Mo3Li4O8 in C2
functional: r2SCAN+U
computed lowest direct bandgap: 1.47 eV

MoNbB in Cmcm, (111) surface
functional: DFT-r2SCAN
work function Φ: 4.49 eV

Sc5Ge4 in Pnma, (101) surface
functional: DFT-r2SCAN
surface energy per unit area: 1.27 J/m2

Cd2Ba in Imma
functional: r2SCAN+rVV10
net spin moment: 0.00 μB/atom